Simulation summary

* an interstitial N2 molecule in amorphous In-Ga-Zn oxide (In:Ga:Zn = 2:2:1), at a site beside a void where it rests at charge 0 as an N2 molecule, with N bonded to no metal, and N bonded to no metal, Fermi level at the conduction band minimum, against N2 gas: HSE (remark: a learned potential made the glass; not checked against measurements; without dispersion; one site in one model; includes a lasting rearrangement of the glass) formation energy (charge 0) 1.24 eV